Task: estimate the PET-MAD-S 1.6 (machine-learned potential) result for LaAg₂Al₂ in I4/mmm (remark: doubtful: it relaxed to a cell whose proportions differ from the given one's by over 8%).
Answer: elastic constant C44 42.93 GPa, Voigt-Reuss-Hill Poisson ratio ν_VRH 0.334, aggregate compressional wave velocity VP 4.217 km/s, polycrystalline shear wave velocity 2.104 km/s and elastic Debye temperature θD 253.9 K